Simulation summary

SrS₂(100) [I4/mcm]/SnTe(100) [Fm-3m], coincidence cell 2 by r2SCAN+rVV10 => work of separation W_sep 0.564 J/m², shortest nearest-neighbor distance across the interface 2.72 angstrom, interface dipole -0.366 eV
LaP(100) [Fm-3m]/BaSnO₃(100) [Pm-3m] by r2SCAN+rVV10 => work of separation W_sep 2.74 J/m², shortest nearest-neighbor distance across the interface 2.53 angstrom, interface dipole 0.0338 eV
CuTe(001) [Pmmn]/PdAs₂(110) [Pa-3] by r2SCAN+rVV10 => work of separation W_sep 0.447 J/m², shortest nearest-neighbor distance across the interface 2.67 angstrom, contact potential difference (CPD) -0.104 eV
RuAl(110) on YF3(010) (β-YF3 structure) by r2SCAN+rVV10 (remark: this method failed a lab check: a work of adhesion's change between two substrates) => work of separation W_sep 0.500 J/m², work of adhesion (capped at twice the metal surface energy) 0.502 J/m², contact angle 144 degrees